Calculated properties

DFT-LDA gives HAlTeO5 (C2/c, no. 15) (remark: doubtful: it includes the strain energy of another functional's geometry) a formation energy of -1.8 eV/atom.
SOGGA predicts that the (110) surface of RbKCdO2 (I4mm) (11.3 Å film) (remark: doubtful: it includes the strain energy of another functional's geometry) has a surface energy of 0.2 J/m2.